Relaxed structures from a DFT study of S on C's site at the C core of the basal 90° Shockley partial in SiC (P63mc)

They can include metastable forms and reference structures, such as a clean host or a free molecule. Learned potentials proposed many of the starting structures, and made any amorphous part.

The defect in the dipole's cell (C447SSi448, charge +2), relaxed in r2SCAN:
896
Lattice="19.5304 -20.1947 -1.4829 17.7455 20.1947 1.5496 0 0 12.3107" pbc="T T T"
C 7.004 -2.985 -0.086
Si 5.302 -2.302 -0.106
C 19.098 -17.97 -0.037
Si 20.886 -17.342 -0.036
C 20.979 -15.45 -0.011
C 15.687 -15.424 -0.016
Si 17.457 -14.799 -0.01
Si 22.762 -14.817 0
C 17.498 -12.907 0.013
C 22.812 -12.918 0.024
Si 15.733 -12.275 0.014
Si 21.034 -12.28 0.021
Si 26.387 -12.303 0.049
C 10.429 -10.416 0.024
C 15.736 -10.396 0.034
C 21.05 -10.389 0.041
Si 13.962 -9.78 0.034
Si 19.269 -9.757 0.042
C 8.648 -7.954 0.004
Si 10.422 -7.366 0.038
C 31.811 -5.316 0.027
Si 6.932 -4.875 -0.034
Si 28.178 -4.573 0.037
C 33.734 -2.811 -0.009
C 28.168 -2.601 0.001
Si 31.964 -2.149 -0.024
C 26.398 -10.394 0.053
Si 24.616 -9.741 0.051
C 13.941 -7.9 0.052
C 19.249 -7.862 0.062
C 24.615 -7.829 0.066
C 29.972 -7.823 0.053
Si 15.697 -7.26 0.062
Si 21.021 -7.227 0.068
Si 26.398 -7.173 0.068
C 10.414 -5.513 0.063
C 15.645 -5.375 0.087
C 20.968 -5.338 0.09
C 26.383 -5.255 0.082
Si 12.143 -4.826 0.086
Si 17.394 -4.728 0.093
Si 22.737 -4.691 0.097
C 12.085 -2.935 0.133
C 17.279 -2.834 0.118
C 22.62 -2.798 0.127
Si 15.488 -2.221 0.127
Si 20.795 -2.186 0.122
Si 26.224 -2.074 0.134
C 20.577 -0.303 0.141
Si 18.775 0.323 0.132
Si 10.325 -2.419 0.159
C 15.26 -0.333 0.155
Si 13.443 0.277 0.201
Si 24.048 0.37 0.197
C 25.841 -0.22 0.302
C 9.893 -0.573 0.459
C 8.309 -0.585 1.108
C 29.62 -0.195 1.302
C 4.428 -2.886 1.45
Si 2.701 -2.223 1.449
C 2.926 -0.32 1.407
Si 4.741 0.276 1.374
Si 31.408 0.387 1.423
C 4.906 2.185 1.442
Si 18.236 -17.331 1.504
C 23.649 -15.466 1.535
C 18.325 -15.441 1.526
Si 14.83 -14.776 1.527
Si 20.1 -14.807 1.532
C 14.856 -12.894 1.549
Si 7.767 -7.36 1.538
C 7.78 -5.498 1.52
C 30.997 -2.758 1.529
Si 7.893 -2.433 1.457
Si 34.664 -2.185 1.523
Si 29.206 -2.05 1.5
C 34.877 -0.291 1.486
Si 36.675 0.333 1.497
C 31.584 2.275 1.497
Si 33.355 2.883 1.51
Si 28.165 3.02 1.525
C 6.81 4.707 1.51
C 28.179 4.869 1.541
Si 29.947 5.45 1.538
Si 10.432 10.445 1.546
C 15.799 12.311 1.53
C 21.098 12.281 1.533
Si 17.583 12.93 1.527
Si 22.869 12.877 1.534
Si 12.242 12.978 1.529
C 17.641 14.824 1.504
C 22.904 14.759 1.509
Si 19.429 15.446 1.498
Si 14.096 15.486 1.502
C 19.55 17.347 1.466
Si 17.803 17.993 1.467
C 20.149 -12.911 1.555
C 25.484 -12.929 1.584
Si 13.09 -12.273 1.551
Si 18.378 -12.28 1.556
Si 23.702 -12.281 1.57
C 13.088 -10.406 1.568
C 18.387 -10.392 1.576
C 23.723 -10.384 1.585
Si 11.314 -9.81 1.566
Si 16.611 -9.764 1.577
Si 21.937 -9.748 1.585
Si 27.291 -9.74 1.597
C 11.303 -7.947 1.578
C 16.588 -7.874 1.597
C 21.927 -7.848 1.603
C 27.295 -7.817 1.603
Si 13.055 -7.301 1.593
Si 18.351 -7.241 1.604
Si 23.705 -7.205 1.609
Si 29.079 -7.166 1.591
C 13.02 -5.424 1.621
C 18.295 -5.354 1.627
C 23.664 -5.309 1.629
C 29.091 -5.235 1.577
Si 9.547 -4.932 1.603
Si 14.755 -4.755 1.631
Si 20.054 -4.712 1.633
Si 30.922 -4.658 1.563
Si 25.444 -4.643 1.632
C 21.251 2.229 1.648
C 26.43 2.389 1.639
Si 17.713 2.839 1.644
Si 22.99 2.876 1.647
C 12.253 4.682 1.611
C 17.62 4.727 1.614
C 22.923 4.76 1.612
Si 8.639 5.306 1.583
Si 14.043 5.343 1.609
Si 19.386 5.366 1.609
Si 24.665 5.43 1.597
C 8.636 7.222 1.558
C 13.998 7.246 1.581
C 19.342 7.258 1.584
C 24.644 7.3 1.578
C 29.954 7.32 1.559
Si 12.215 7.879 1.577
Si 17.564 7.881 1.58
Si 22.87 7.891 1.58
Si 28.18 7.919 1.563
C 12.208 9.784 1.553
C 17.551 9.772 1.558
C 22.856 9.765 1.563
Si 15.779 10.41 1.552
Si 21.089 10.393 1.556
Si 26.398 10.375 1.565
C 9.563 -3.098 1.668
C 14.654 -2.859 1.663
C 19.935 -2.82 1.658
C 25.351 -2.745 1.67
Si 12.875 -2.267 1.683
Si 18.129 -2.202 1.658
Si 23.487 -2.156 1.671
C 17.923 -0.316 1.673
C 23.219 -0.279 1.723
Si 16.115 0.309 1.686
Si 21.421 0.339 1.684
C 10.561 2.095 1.684
C 15.947 2.203 1.655
Si 12.368 2.784 1.671
Si 6.638 2.869 1.665
C 12.583 -0.377 1.766
Si 10.73 0.172 1.897
Si 26.623 0.544 1.884
Si 7.469 0.19 2.75
Si 28.831 0.548 2.806
C 5.612 -0.366 2.874
C 19.094 -17.97 3.042
Si 20.881 -17.342 3.045
Si 6.931 -4.868 3.047
C 7.005 -2.989 2.997
Si 5.325 -2.269 2.975
C 32.235 -0.263 2.976
Si 2.06 0.317 2.959
Si 34.03 0.349 3.02
C 7.68 2.105 2.994
C 2.223 2.212 2.984
C 34.202 2.239 3.046
C 29.007 2.394 3.042
Si 4.011 2.834 3.001
Si 30.764 2.944 3.043
C 14.974 14.842 3.044
C 20.284 14.804 3.043
Si 22.062 15.406 3.042
Si 16.774 15.464 3.039
C 16.892 17.363 3.012
C 15.687 -15.424 3.062
C 20.977 -15.449 3.067
Si 17.456 -14.799 3.068
Si 22.761 -14.816 3.079
C 17.498 -12.907 3.09
C 22.811 -12.916 3.102
Si 15.733 -12.275 3.092
Si 21.034 -12.28 3.099
Si 26.389 -12.299 3.13
C 10.429 -10.416 3.102
C 15.735 -10.396 3.111
C 21.05 -10.388 3.119
C 26.399 -10.391 3.132
Si 13.962 -9.78 3.111
Si 19.269 -9.757 3.119
Si 24.616 -9.74 3.129
C 8.648 -7.954 3.082
C 13.941 -7.9 3.13
C 19.249 -7.862 3.14
C 24.615 -7.828 3.144
C 29.972 -7.823 3.13
Si 10.422 -7.363 3.116
Si 15.697 -7.259 3.139
Si 21.02 -7.227 3.146
Si 26.398 -7.172 3.145
C 10.414 -5.511 3.141
C 31.811 -5.316 3.105
Si 28.178 -4.572 3.115
C 33.734 -2.811 3.068
C 28.168 -2.601 3.079
Si 31.964 -2.149 3.054
C 9.532 4.632 3.127
C 25.546 4.831 3.137
C 30.811 4.817 3.071
Si 11.335 5.309 3.141
Si 5.909 5.37 3.062
Si 16.721 5.357 3.148
Si 22.034 5.381 3.147
Si 27.301 5.465 3.091
C 11.313 7.225 3.113
C 16.675 7.254 3.123
C 21.997 7.267 3.123
C 27.295 7.326 3.1
Si 9.535 7.876 3.101
Si 14.892 7.879 3.118
Si 20.223 7.882 3.12
Si 25.521 7.91 3.113
C 9.537 9.791 3.085
C 14.883 9.775 3.095
C 20.207 9.767 3.099
C 25.511 9.772 3.106
Si 13.108 10.423 3.09
Si 18.439 10.403 3.093
Si 23.738 10.381 3.099
C 13.126 12.331 3.071
C 18.456 12.299 3.07
C 23.739 12.257 3.078
Si 14.919 12.947 3.066
Si 20.231 12.912 3.068
C 15.645 -5.374 3.165
C 20.967 -5.337 3.168
C 26.383 -5.255 3.16
Si 12.142 -4.824 3.164
Si 17.394 -4.728 3.17
Si 22.737 -4.691 3.175
C 12.085 -2.934 3.212
C 17.278 -2.834 3.195
C 22.62 -2.798 3.205
Si 10.325 -2.414 3.236
Si 15.486 -2.221 3.205
Si 20.795 -2.186 3.2
Si 26.224 -2.074 3.211
C 15.258 -0.334 3.233
C 20.577 -0.303 3.219
Si 18.775 0.323 3.21
C 13.266 2.171 3.215
C 18.61 2.215 3.187
C 23.868 2.26 3.192
Si 9.559 2.71 3.162
Si 15.042 2.822 3.193
Si 20.363 2.851 3.182
Si 25.571 2.97 3.176
C 14.944 4.712 3.154
C 20.279 4.737 3.153
Si 13.44 0.276 3.282
Si 24.048 0.37 3.275
C 25.841 -0.22 3.38
C 9.896 -0.569 3.527
C 8.307 -0.56 4.171
C 29.619 -0.195 4.38
Si 4.745 0.288 4.445
C 4.432 -2.879 4.523
Si 7.889 -2.401 4.519
Si 2.705 -2.219 4.526
C 2.926 -0.319 4.486
Si 31.408 0.386 4.501
C 4.929 2.184 4.51
C 19.549 17.348 4.545
Si 17.803 17.993 4.545
C 18.002 19.891 4.518
Si 18.233 -17.331 4.582
C 23.651 -15.468 4.609
C 18.323 -15.44 4.603
Si 14.83 -14.776 4.605
Si 20.099 -14.807 4.609
C 14.856 -12.894 4.627
C 20.148 -12.91 4.633
Si 13.09 -12.273 4.629
Si 18.377 -12.28 4.634
Si 23.706 -12.284 4.646
C 13.088 -10.406 4.646
Si 11.313 -9.81 4.644
Si 7.767 -7.359 4.615
C 7.78 -5.498 4.598
Si 30.922 -4.657 4.641
C 30.997 -2.758 4.606
Si 34.664 -2.185 4.601
Si 29.206 -2.049 4.578
C 34.876 -0.291 4.564
Si 36.674 0.333 4.575
C 31.584 2.275 4.574
Si 6.764 2.776 4.551
Si 33.354 2.882 4.587
Si 28.165 3.02 4.603
C 6.816 4.682 4.578
C 28.179 4.868 4.618
Si 8.627 5.299 4.649
Si 29.947 5.45 4.616
C 8.635 7.224 4.636
C 29.954 7.32 4.637
Si 28.18 7.919 4.64
C 12.207 9.781 4.63
C 17.551 9.772 4.636
C 22.856 9.765 4.64
Si 10.431 10.445 4.624
Si 15.779 10.41 4.63
Si 21.089 10.393 4.634
Si 26.398 10.375 4.643
C 15.799 12.311 4.608
C 21.098 12.281 4.611
Si 17.583 12.93 4.605
Si 22.87 12.878 4.613
Si 12.242 12.978 4.607
C 17.641 14.824 4.582
C 22.906 14.758 4.588
Si 19.429 15.447 4.577
Si 14.096 15.486 4.58
C 25.485 -12.939 4.657
C 18.387 -10.392 4.654
C 23.723 -10.385 4.663
Si 16.611 -9.764 4.655
Si 21.938 -9.749 4.662
Si 27.292 -9.738 4.674
C 11.303 -7.946 4.655
C 16.588 -7.874 4.675
C 21.927 -7.848 4.681
C 27.296 -7.815 4.681
Si 13.055 -7.301 4.671
Si 18.351 -7.241 4.682
Si 23.705 -7.205 4.686
Si 29.079 -7.166 4.668
C 13.02 -5.424 4.698
C 18.295 -5.354 4.705
C 23.664 -5.309 4.707
C 29.092 -5.235 4.655
Si 9.543 -4.923 4.68
Si 14.754 -4.754 4.708
Si 20.054 -4.712 4.711
Si 25.444 -4.643 4.71
C 9.557 -3.087 4.744
C 14.652 -2.859 4.741
C 19.934 -2.82 4.735
C 25.351 -2.745 4.748
Si 18.129 -2.202 4.736
Si 23.487 -2.156 4.748
C 10.513 2.087 4.732
C 15.947 2.202 4.734
C 21.252 2.229 4.726
C 26.43 2.389 4.717
Si 12.317 2.774 4.733
Si 17.712 2.838 4.722
Si 22.99 2.876 4.725
C 12.242 4.674 4.686
C 17.62 4.727 4.692
C 22.923 4.76 4.689
Si 14.031 5.337 4.685
Si 19.386 5.365 4.687
Si 24.666 5.43 4.674
C 13.994 7.242 4.658
C 19.341 7.258 4.662
C 24.644 7.3 4.656
Si 12.21 7.872 4.651
Si 17.563 7.881 4.658
Si 22.871 7.892 4.657
Si 12.872 -2.264 4.761
C 12.577 -0.376 4.844
C 17.922 -0.316 4.75
C 23.219 -0.279 4.8
Si 16.114 0.308 4.764
Si 21.421 0.339 4.762
Si 10.711 0.183 4.971
Si 26.623 0.544 4.961
Si 7.486 0.198 5.819
C 5.616 -0.363 5.948
Si 28.831 0.548 5.884
Si 5.327 -2.263 6.048
Si 2.061 0.319 6.033
C 7.687 2.101 6.047
C 19.094 -17.97 6.117
Si 20.881 -17.342 6.113
C 15.687 -15.424 6.14
C 20.977 -15.449 6.143
Si 17.456 -14.799 6.146
Si 22.761 -14.816 6.147
Si 6.932 -4.863 6.119
C 7.007 -2.983 6.066
C 33.733 -2.811 6.146
Si 31.964 -2.149 6.131
C 32.234 -0.263 6.053
Si 34.029 0.349 6.097
C 2.231 2.213 6.057
C 34.2 2.239 6.124
C 29.008 2.394 6.12
Si 4.036 2.832 6.053
Si 30.765 2.943 6.121
C 30.811 4.817 6.149
Si 5.919 5.346 6.114
C 13.126 12.33 6.148
C 18.456 12.299 6.147
Si 14.919 12.946 6.143
Si 20.232 12.914 6.145
C 14.973 14.842 6.122
C 20.286 14.806 6.12
Si 22.065 15.413 6.117
Si 16.774 15.464 6.117
C 16.892 17.363 6.09
C 17.498 -12.907 6.168
C 22.811 -12.917 6.178
Si 15.733 -12.275 6.169
Si 21.034 -12.28 6.176
Si 26.389 -12.3 6.2
C 10.429 -10.417 6.179
C 15.735 -10.396 6.189
C 21.05 -10.388 6.196
C 26.399 -10.391 6.208
Si 13.962 -9.78 6.189
Si 19.269 -9.757 6.197
Si 24.617 -9.74 6.206
C 8.649 -7.955 6.159
C 13.941 -7.9 6.207
C 19.249 -7.862 6.217
C 24.615 -7.828 6.222
C 29.972 -7.823 6.208
Si 10.421 -7.362 6.193
Si 15.697 -7.259 6.217
Si 21.021 -7.227 6.223
Si 26.398 -7.172 6.223
C 10.412 -5.508 6.217
C 15.645 -5.374 6.242
C 20.968 -5.337 6.245
C 26.383 -5.255 6.238
C 31.811 -5.316 6.182
Si 12.141 -4.823 6.241
Si 17.393 -4.727 6.248
Si 28.178 -4.572 6.192
C 28.168 -2.601 6.157
Si 9.55 2.698 6.223
C 9.529 4.628 6.201
C 14.94 4.711 6.229
C 20.279 4.737 6.23
C 25.546 4.831 6.214
Si 11.327 5.304 6.215
Si 16.718 5.355 6.225
Si 22.035 5.381 6.224
Si 27.301 5.465 6.168
C 11.311 7.223 6.191
C 16.673 7.253 6.2
C 21.997 7.267 6.2
C 27.295 7.326 6.178
Si 9.534 7.875 6.175
Si 14.89 7.877 6.194
Si 20.223 7.882 6.197
Si 25.521 7.909 6.19
C 9.537 9.791 6.163
C 14.883 9.774 6.172
C 20.208 9.767 6.176
C 25.511 9.772 6.183
Si 13.107 10.421 6.166
Si 18.439 10.403 6.17
Si 23.738 10.381 6.176
C 23.739 12.256 6.156
Si 22.737 -4.691 6.252
C 12.084 -2.934 6.29
C 17.278 -2.834 6.273
C 22.62 -2.798 6.283
Si 10.323 -2.413 6.313
Si 15.485 -2.22 6.282
Si 20.795 -2.186 6.277
Si 26.224 -2.074 6.289
C 15.255 -0.333 6.311
C 20.577 -0.303 6.297
Si 18.775 0.323 6.287
C 13.249 2.171 6.281
C 18.611 2.215 6.264
C 23.868 2.26 6.27
Si 15.03 2.82 6.265
Si 20.364 2.851 6.26
Si 25.571 2.97 6.254
Si 13.433 0.278 6.356
Si 24.048 0.37 6.353
C 25.841 -0.22 6.458
C 9.893 -0.574 6.611
C 8.305 -0.563 7.25
C 29.619 -0.195 7.458
Si 4.745 0.286 7.51
C 4.43 -2.88 7.596
Si 7.887 -2.406 7.588
Si 2.704 -2.22 7.601
C 2.925 -0.32 7.562
C 34.876 -0.291 7.641
Si 31.408 0.387 7.579
C 4.928 2.183 7.58
Si 6.764 2.773 7.562
C 6.816 4.679 7.648
C 19.549 17.348 7.621
Si 17.803 17.994 7.622
C 18.002 19.891 7.596
Si 18.236 -17.331 7.66
C 23.648 -15.467 7.683
C 18.325 -15.441 7.681
Si 14.83 -14.776 7.683
Si 20.1 -14.808 7.686
C 14.856 -12.894 7.705
C 20.149 -12.911 7.711
C 25.484 -12.932 7.731
Si 13.09 -12.273 7.706
Si 18.378 -12.28 7.711
Si 23.703 -12.282 7.722
C 13.088 -10.406 7.723
C 18.387 -10.392 7.731
C 23.723 -10.384 7.74
Si 11.313 -9.81 7.721
Si 16.611 -9.764 7.732
Si 21.938 -9.748 7.74
C 11.303 -7.946 7.731
Si 7.768 -7.361 7.69
Si 13.055 -7.301 7.748
Si 29.079 -7.166 7.746
C 7.78 -5.502 7.671
C 29.091 -5.235 7.733
Si 30.922 -4.658 7.718
C 30.997 -2.758 7.684
Si 34.664 -2.186 7.678
Si 29.206 -2.05 7.655
Si 36.673 0.332 7.651
C 31.584 2.275 7.652
Si 33.354 2.882 7.665
Si 28.166 3.02 7.681
C 28.179 4.868 7.696
Si 8.627 5.298 7.714
Si 29.947 5.45 7.694
C 8.635 7.223 7.713
C 13.994 7.241 7.736
C 19.341 7.258 7.739
C 24.644 7.3 7.733
C 29.954 7.32 7.714
Si 12.21 7.871 7.726
Si 17.563 7.881 7.735
Si 22.871 7.892 7.735
Si 28.18 7.919 7.718
C 12.207 9.78 7.708
C 17.551 9.772 7.713
C 22.856 9.765 7.718
Si 10.431 10.444 7.701
Si 15.779 10.41 7.707
Si 21.089 10.393 7.711
Si 26.398 10.375 7.72
C 15.799 12.311 7.685
C 21.099 12.282 7.688
Si 17.583 12.931 7.682
Si 22.87 12.88 7.689
Si 12.241 12.978 7.684
C 17.641 14.824 7.659
C 22.906 14.76 7.664
Si 19.429 15.448 7.653
Si 14.096 15.486 7.657
Si 27.291 -9.74 7.751
C 16.588 -7.874 7.753
C 21.927 -7.848 7.759
C 27.295 -7.817 7.758
Si 18.351 -7.241 7.759
Si 23.705 -7.205 7.764
C 13.02 -5.425 7.775
C 18.295 -5.354 7.782
C 23.664 -5.309 7.785
Si 9.543 -4.925 7.757
Si 14.755 -4.754 7.786
Si 20.054 -4.712 7.789
Si 25.444 -4.643 7.788
C 9.555 -3.088 7.824
C 14.653 -2.859 7.819
C 19.934 -2.82 7.813
C 25.351 -2.745 7.825
Si 12.873 -2.264 7.838
Si 18.129 -2.202 7.813
Si 23.487 -2.156 7.826
C 17.922 -0.316 7.827
Si 16.113 0.309 7.839
Si 21.421 0.339 7.84
C 10.511 2.084 7.812
C 15.946 2.202 7.806
C 21.252 2.229 7.804
C 26.43 2.389 7.794
Si 12.316 2.773 7.805
Si 17.711 2.838 7.797
Si 22.99 2.876 7.802
C 12.241 4.673 7.763
C 17.62 4.727 7.768
C 22.923 4.76 7.767
Si 14.031 5.336 7.761
Si 19.386 5.365 7.764
Si 24.666 5.43 7.752
C 12.576 -0.377 7.923
C 23.219 -0.279 7.878
Si 10.711 0.18 8.047
Si 26.623 0.544 8.039
Si 7.475 0.186 8.879
C 5.614 -0.368 9.022
Si 28.831 0.548 8.961
C 6.997 -3.002 9.13
Si 5.321 -2.272 9.121
C 32.235 -0.263 9.131
Si 2.057 0.317 9.106
C 7.678 2.1 9.101
C 2.222 2.212 9.13
Si 4.011 2.834 9.105
C 19.098 -17.97 9.196
Si 20.886 -17.342 9.195
C 20.979 -15.45 9.221
C 15.687 -15.424 9.218
Si 17.457 -14.799 9.223
Si 22.762 -14.817 9.226
C 17.498 -12.907 9.246
Si 15.733 -12.275 9.247
C 8.648 -7.954 9.237
Si 6.927 -4.878 9.19
C 33.733 -2.811 9.224
C 28.168 -2.601 9.235
Si 31.964 -2.149 9.209
Si 34.03 0.349 9.175
C 34.202 2.239 9.202
C 29.007 2.394 9.198
Si 30.765 2.944 9.199
C 30.811 4.817 9.227
Si 5.91 5.367 9.168
Si 27.301 5.465 9.246
C 9.537 9.79 9.241
C 14.883 9.775 9.249
Si 13.108 10.422 9.242
Si 18.439 10.403 9.248
C 13.126 12.331 9.225
C 18.456 12.299 9.225
C 23.739 12.255 9.233
Si 14.919 12.946 9.221
Si 20.231 12.913 9.222
C 14.973 14.842 9.199
C 20.285 14.805 9.197
Si 22.063 15.412 9.192
Si 16.774 15.464 9.194
C 16.891 17.363 9.167
C 22.812 -12.918 9.256
Si 21.034 -12.28 9.254
Si 26.387 -12.303 9.28
C 10.429 -10.417 9.257
C 15.736 -10.396 9.267
C 21.05 -10.389 9.274
C 26.399 -10.395 9.287
Si 13.962 -9.78 9.266
Si 19.269 -9.757 9.275
Si 24.616 -9.741 9.284
C 13.941 -7.9 9.285
C 19.25 -7.862 9.295
C 24.615 -7.829 9.299
C 29.972 -7.823 9.286
Si 10.422 -7.364 9.269
Si 15.697 -7.259 9.294
Si 21.021 -7.228 9.301
Si 26.398 -7.173 9.301
C 10.414 -5.511 9.293
C 15.645 -5.374 9.32
C 20.968 -5.338 9.323
C 26.383 -5.255 9.315
C 31.811 -5.316 9.26
Si 12.143 -4.826 9.318
Si 17.394 -4.728 9.326
Si 22.737 -4.691 9.33
Si 28.178 -4.573 9.27
C 13.264 2.171 9.349
C 18.61 2.215 9.34
C 23.868 2.26 9.348
Si 9.558 2.711 9.291
Si 15.041 2.822 9.338
Si 20.363 2.851 9.337
Si 25.571 2.97 9.331
C 9.532 4.63 9.276
C 14.944 4.712 9.305
C 20.279 4.737 9.308
C 25.546 4.831 9.292
Si 11.335 5.308 9.289
Si 16.721 5.357 9.301
Si 22.034 5.381 9.302
C 11.313 7.224 9.269
C 16.675 7.254 9.277
C 21.997 7.267 9.278
C 27.295 7.326 9.255
Si 9.535 7.874 9.25
Si 14.892 7.878 9.27
Si 20.223 7.882 9.274
Si 25.521 7.909 9.268
C 20.207 9.766 9.253
C 25.511 9.771 9.261
Si 23.738 10.38 9.253
C 12.087 -2.936 9.368
C 17.278 -2.834 9.351
C 22.62 -2.798 9.36
Si 10.329 -2.42 9.389
Si 15.487 -2.221 9.36
Si 20.795 -2.186 9.355
Si 26.224 -2.074 9.367
C 15.258 -0.333 9.388
C 20.577 -0.303 9.374
Si 13.439 0.276 9.43
Si 18.775 0.323 9.364
Si 24.048 0.37 9.431
C 25.841 -0.22 9.535
C 9.892 -0.58 9.702
C 8.311 -0.605 10.292
C 29.62 -0.195 10.535
Si 6.635 2.853 10.453
Si 7.887 -2.473 10.644
C 2.922 -0.321 10.637
Si 4.734 0.274 10.574
C 4.901 2.18 10.647
Si 18.236 -17.331 10.737
C 4.426 -2.889 10.671
Si 2.7 -2.224 10.678
Si 29.206 -2.05 10.733
C 34.877 -0.291 10.719
Si 36.675 0.332 10.73
Si 31.408 0.387 10.657
C 31.584 2.275 10.73
Si 33.355 2.883 10.743
C 6.809 4.694 10.716
C 17.641 14.824 10.737
C 22.902 14.753 10.739
Si 19.428 15.446 10.73
Si 14.096 15.486 10.735
C 19.548 17.347 10.697
Si 17.802 17.993 10.699
C 18 19.89 10.672
C 23.65 -15.468 10.764
C 18.325 -15.441 10.759
Si 14.83 -14.776 10.76
Si 20.101 -14.808 10.764
C 14.856 -12.894 10.782
C 20.149 -12.911 10.788
C 25.487 -12.944 10.811
Si 13.09 -12.273 10.784
Si 18.378 -12.28 10.789
Si 23.705 -12.286 10.801
C 13.088 -10.406 10.801
C 18.387 -10.393 10.809
C 23.724 -10.387 10.818
Si 11.314 -9.81 10.799
Si 16.611 -9.764 10.81
Si 21.938 -9.75 10.817
Si 27.291 -9.74 10.829
C 11.303 -7.947 10.809
C 16.588 -7.874 10.83
C 21.927 -7.849 10.836
C 27.295 -7.817 10.836
Si 7.767 -7.361 10.769
Si 13.055 -7.302 10.826
Si 18.351 -7.241 10.837
Si 23.705 -7.206 10.842
Si 29.079 -7.166 10.824
C 7.779 -5.499 10.75
C 29.091 -5.235 10.81
Si 9.548 -4.936 10.834
Si 30.922 -4.658 10.796
C 30.997 -2.758 10.762
Si 34.664 -2.185 10.756
Si 28.165 3.02 10.758
C 12.252 4.68 10.84
C 17.62 4.727 10.846
C 22.923 4.76 10.845
C 28.179 4.868 10.774
Si 8.636 5.301 10.784
Si 14.042 5.342 10.837
Si 19.386 5.366 10.842
Si 24.665 5.43 10.83
Si 29.947 5.45 10.771
C 8.636 7.218 10.792
C 13.997 7.245 10.813
C 19.342 7.258 10.817
C 24.644 7.3 10.811
C 29.954 7.32 10.792
Si 12.215 7.878 10.801
Si 17.564 7.881 10.812
Si 22.87 7.891 10.813
Si 28.18 7.919 10.796
C 12.208 9.783 10.784
C 17.551 9.772 10.79
C 22.856 9.765 10.795
Si 10.432 10.445 10.778
Si 15.779 10.41 10.784
Si 21.088 10.392 10.789
Si 26.398 10.375 10.798
C 15.799 12.311 10.763
C 21.097 12.28 10.766
Si 17.582 12.93 10.76
Si 22.868 12.875 10.765
Si 12.242 12.978 10.762
C 13.02 -5.425 10.853
C 18.295 -5.354 10.86
C 23.664 -5.309 10.862
Si 14.755 -4.755 10.863
Si 20.054 -4.712 10.866
Si 25.444 -4.643 10.865
C 9.562 -3.1 10.899
C 14.654 -2.859 10.897
C 19.935 -2.82 10.891
C 25.351 -2.745 10.903
Si 12.876 -2.267 10.916
Si 18.129 -2.202 10.891
Si 23.487 -2.156 10.904
C 17.923 -0.316 10.905
Si 16.115 0.309 10.917
Si 21.421 0.339 10.917
C 10.554 2.091 10.878
C 15.947 2.203 10.885
C 21.251 2.229 10.881
C 26.43 2.389 10.872
Si 12.362 2.78 10.87
Si 17.712 2.839 10.875
Si 22.99 2.876 10.88
C 12.582 -0.377 11
C 23.219 -0.279 10.956
Si 10.729 0.175 11.133
Si 26.623 0.544 11.117
Si 7.44 -0.131 11.919
Si 28.831 0.548 12.039
C 5.584 -0.396 12.094
C 32.235 -0.263 12.209
Si 2.061 0.318 12.188
S 7.71 2.079 12.206
C 2.235 2.212 12.213
Si 4.028 2.841 12.209
C 16.892 17.363 12.245
Si 34.03 0.349 12.253
C 34.202 2.239 12.279
C 29.008 2.394 12.275
Si 30.765 2.944 12.277
C 30.811 4.817 12.305
Si 5.907 5.349 12.267
Si 27.301 5.465 12.324
C 11.319 7.237 12.346
C 27.295 7.326 12.333
Si 9.535 7.877 12.331
Si 14.893 7.88 12.349
Si 25.521 7.909 12.346
C 9.537 9.79 12.318
C 14.884 9.776 12.327
C 20.207 9.766 12.332
C 25.511 9.772 12.339
Si 13.108 10.423 12.321
Si 18.439 10.402 12.326
Si 23.738 10.38 12.331
C 13.126 12.331 12.303
C 18.455 12.298 12.303
C 23.738 12.256 12.311
Si 14.919 12.946 12.299
Si 20.23 12.911 12.3
C 14.974 14.842 12.277
C 20.283 14.803 12.275
Si 22.061 15.404 12.268
Si 16.774 15.464 12.272
C 13.263 2.174 12.438
C 18.61 2.215 12.419
C 23.868 2.26 12.425
Si 9.857 2.806 12.414
Si 15.043 2.823 12.42
Si 20.363 2.851 12.415
Si 25.571 2.97 12.409
C 9.554 4.654 12.362
C 14.945 4.714 12.385
C 20.279 4.738 12.386
C 25.546 4.831 12.37
Si 11.367 5.337 12.371
Si 16.722 5.357 12.38
Si 22.034 5.381 12.379
C 16.675 7.254 12.355
C 21.997 7.267 12.355
Si 20.223 7.882 12.353
C 18.004 19.891 13.751
